{"formula": "TiO2-II", "sg": "Pbcn", "case": "P substituting for Ti, 1 in 16", "xc": "DFT-LDA", "remark": "doubtful: it includes the strain energy of another functional's geometry", "substitution energy [eV]": 4.29}
{"formula": "Ag2Al", "sg": "C2/m", "case": "(100) surface, 4.9 Å film", "xc": "r²SCAN", "mean distance to the nearest neighbour [Å]": 2.575, "distance between the film's outermost nuclei [Å]": 3.473, "shortest distance between two atoms [Å]": 2.564}
{"formula": "Ga2PSb", "sg": "Pmc21", "xc": "GGA-PBEsol", "formation energy [eV/atom]": -0.21}
{"formula": "Hf3Te2", "sg": "I4/mmm", "case": "vanadium at the Hf position (10-fold site), substitution level 1/15", "xc": "r²SCAN+D3(BJ)", "lattice constant a [Å]": 3.671, "lattice constant c [Å]": 18.09, "mean distance from the doped site to its 10 nearest neighbours [Å]": 3.007, "change in volume per atom [%]": -1.064}
{"formula": "Zr3Ir2NiZn2Ga", "sg": "Cm", "case": "point defect Ga_{Ir}^{0}, 27-site supercell", "xc": "vdW-DF-C09", "density of states within about 0.4 eV of the Fermi level [states/eV per atom]": 0.577}
{"formula": "HfGe2Si3N8", "sg": "R-3m", "case": "point defect N_{i}^{0}, 28-site supercell", "xc": "HSE", "calculated widest gap near the Fermi level [eV]": 1.226, "calculated gap between filled and empty levels [eV]": 1.226, "net spin moment of the cell [μB]": 1, "largest spin moment on one atom [μB]": 0.413}
{"formula": "Al5BN3As3", "sg": "P3m1", "case": "point defect V_{Al}^{0} (site 5 of 5), 48-site supercell", "xc": "GGA-PBEsol", "density of states within about 0.4 eV of the Fermi level [states/eV per atom]": 0.101}
{"formula": "CaLa2CSn", "sg": "P2/m", "case": "point defect Si_{Sn}, substitution level 1/6", "xc": "DFT-LDA", "remark": "doubtful: it includes the strain energy of another functional's geometry", "substitution energy [eV]": 1.14}